Simulation summary

Li4I3Br (Pm-3m) by PET-OMAD-S (machine-learned potential) (remark: doubtful: the cell and its end members may not have kept one structure) => energy of mixing ΔE$_{mix}$ (reference states: LiBr and LiI, both in space group Fm-3m) 18.28 meV/atom